{"formula": "TiVInC", "sg": "P63mc", "case": "neutral In vacancy, 32-atom cell", "xc": "PBEsol+DMFT", "largest lasting moment of a d shell in the paramagnet [μB]": 0.382, "largest instantaneous moment of a d shell [μB]": 1.864}
{"formula": "Lu2SiO5", "sg": "P21/c", "case": "W substituting for Lu (site 2 of 2), 1 in 8", "xc": "HSE06", "lattice constant a [Å]": 8.998, "lattice constant b [Å]": 6.638, "lattice constant c [Å]": 6.591, "mean distance from the doped site to its 7 nearest neighbours [Å]": 2.263, "change in volume per atom [%]": -1.257}
{"formula": "NaCuCdS2", "sg": "P3m1", "case": "Al substituting for Cd, 1 in 9", "xc": "r2SCAN", "lattice constant a [Å]": 3.952, "lattice constant c [Å]": 7.418, "mean distance from the doped site to its 4 nearest neighbours [Å]": 2.277, "change in volume per atom [%]": 0.190}
{"formula": "LaZrTe₃ (110) surface", "sg": "C2/m, no. 12", "case": "7.8 Å slab", "xc": "HSE06", "ionization energy [eV]": 4.74}
{"formula": "monoclinic Ag₂CO₃", "case": "Fe-on-Ag substitution, 1/12 substitution", "xc": "optB88-vdW", "remark": "doubtful: the moment doesn't fit the electron count, so bands are partly filled on this k-mesh", "net spin moment of the cell [μB]": 3.523, "largest spin moment on one atom [μB]": 3.263}
{"formula": "RhGa₄Al", "sg": "I4/mcm, no. 140", "xc": "PBEsol+SOC", "density of states within about 0.4 eV of the Fermi level [states/eV per atom]": 0.357}
{"formula": "Ti₂Ge (100) surface", "sg": "P4/nmm, no. 129", "case": "11.0 Å slab", "xc": "PBEsol", "work function [eV]": 3.88}
{"formula": "BaPd₂Sb₂", "case": "film, in (100) orientation,, approx. thickness 7 Å, Cu instead of the outermost Pd", "xc": "HSE06", "work function [eV]": 3.86}
{"formula": "TaMo₄CN₄", "sg": "P3m1, no. 156", "case": "neutral Ta on the Mo site (site 1 of 4), 40-atom supercell", "xc": "LDA", "density of states within about 0.4 eV of the Fermi level [states/eV per atom]": 0.384}
{"formula": "CuInSn", "case": "film, in (101) orientation,, ~11 Å slab cut parallel to {111} of the cubic parent structure, with Bi occupying the outermost In sites", "xc": "v2-sregTM", "remark": "doubtful", "density of states within about 0.2 eV of the Fermi level [states/eV per atom]": 0.435}
{"formula": "As4O2SeS3", "sg": "Cm", "xc": "SOGGA", "remark": "doubtful: it includes the strain energy of another functional's geometry", "energy of mixing from As2OS2 and As2OSe2 in the C2/m structure [meV/atom]": 3.367}
{"formula": "Zr₂TaC₂N", "sg": "P3m1, no. 156", "case": "B-on-C substitution (next to 3 Ta and 3 Zr), 1/8 substitution", "xc": "r2SCAN", "density of states within about 0.4 eV of the Fermi level [states/eV per atom]": 0.247}
{"formula": "NaAgN₂O₄", "sg": "Fdd2, no. 43", "case": "neutral O vacancy (3-fold site), 32-atom host supercell, chemical potentials taken from the elemental phases", "xc": "PBEsol", "defect formation energy [eV]": 2.65}
{"formula": "RhCo₇", "sg": "Fm3̄m, no. 225", "case": "Pt-on-Rh substitution, 1/4 substitution", "xc": "r2SCAN", "density of states within about 0.4 eV of the Fermi level [states/eV per atom]": 0.797, "spin polarisation near the Fermi level [%]": -66.46, "net spin moment of the cell [μB]": 56.4, "largest spin moment on one atom [μB]": 2.006}
{"formula": "CrRu3", "sg": "Pmmn", "case": "(001) surface, 4.6 Å film", "xc": "MACE-MPA-0 (machine-learned potential)", "surface energy [J/m2]": 2.36}
{"formula": "Bi₂AsS₂ (010) surface", "sg": "C2/m, no. 12", "case": "6.1 Å slab", "xc": "HISS", "electron affinity [eV]": 4.39}
{"formula": "ZnCdGa", "sg": "P4/nmm, no. 129", "xc": "r²SCAN+D3(BJ)-ATM", "volume [Å³/atom]": 18.4}
{"formula": "FePt₂Ni", "sg": "P4mm, no. 99", "case": "Zn-on-Fe substitution, 1/8 substitution", "xc": "optPBE-vdW", "remark": "doubtful: it includes the strain energy of another functional's geometry", "substitution energy [eV]": -0.34}
{"formula": "Zn3STe2", "sg": "C222", "case": "neutral Te-on-Zn antisite (next to 2 S and 2 Te), 24-atom cell, from the pure elements", "xc": "N12", "remark": "doubtful: it includes the strain energy of another functional's geometry", "defect formation energy [eV]": 1.67}
{"formula": "Mg2Sc2Ag3", "sg": "R-3m", "case": "(0001) surface, 14.2 Å film", "xc": "HSE12s", "density of states within about 0.2 eV of the Fermi level [states/eV per atom]": 0.552}
{"formula": "CuGeO₃", "sg": "C2/m, no. 12", "case": "free-standing 2D crystal, 1-layer-thick film", "xc": "HSE06+D3", "remark": "not the ground state", "mean distance to the nearest neighbour [Å]": 1.794, "height between the outermost atoms [Å]": 6.244, "lattice constant a [Å]": 2.929, "lattice constant b [Å]": 11.10}
{"formula": "Cu2CdGeSe2Te2", "sg": "Fmm2", "xc": "HISS", "density of states within about 0.4 eV of the Fermi level [states/eV per atom]": 0.002}
{"formula": "Li₂MgSi", "sg": "F4̄3m, no. 216", "case": "Pb-on-Li substitution (next to 4 Li and 4 Si), 1/32 substitution", "xc": "vdW-DF-cx", "remark": "doubtful", "net spin moment of the cell [μB]": 0.000, "largest spin moment on one atom [μB]": 0.000}
{"formula": "Co₄Ga₃Al (110) surface", "sg": "P4/mmm, no. 123", "case": "8.0 Å slab", "xc": "LDA", "remark": "doubtful: it includes the strain energy of another functional's geometry", "surface energy [J/m2]": 2.16}
{"formula": "Nb₅Fe₄Si₄", "sg": "I4/m, no. 87", "xc": "HSE06", "density of states within about 0.4 eV of the Fermi level [states/eV per atom]": 0.426}
{"formula": "VNiGa", "sg": "P6̄m2, no. 187", "xc": "PBEsol", "volume [Å³/atom]": 12.4}
{"formula": "Hf₃Pt₂PdZnIn₂ (010) surface", "sg": "Amm2, no. 38", "case": "6.4 Å slab", "xc": "PBEsol", "surface energy [J/m2]": 1.85}
{"formula": "Y₂ScRh₃ (101) surface", "sg": "P4/mmm, no. 123", "case": "9.4 Å slab", "xc": "MS1", "remark": "doubtful: it includes the strain energy of another functional's geometry", "surface energy [J/m2]": 1.85}
{"formula": "KGaSe₂ (001) surface", "sg": "C2/c, no. 15", "case": "16.1 Å slab", "xc": "HISS", "electron affinity [eV]": 2.45}
{"formula": "Fe₂Co₃Ni₂", "case": "film, in (100) orientation,, ca. 8 Å thick, in the ordered crystal's own setting, outermost Fe sites occupied by Cu", "xc": "HSE06", "density of states within about 0.2 eV of the Fermi level [states/eV per atom]": 0.359, "spin polarisation near the Fermi level [%]": -30.85, "largest spin moment on one atom [μB]": 3.167}
{"formula": "La₂Pd₄GeAs₃", "sg": "P4̄m2, no. 115", "case": "neutral native As interstitial, 30-atom supercell", "xc": "rev-vdW-DF2", "density of states within about 0.4 eV of the Fermi level [states/eV per atom]": 0.399}
{"formula": "TiPdNiGa", "sg": "F-43m", "case": "neutral Pd vacancy, 32-atom cell", "xc": "mBEEF", "density of states within about 0.4 eV of the Fermi level [states/eV per atom]": 0.729}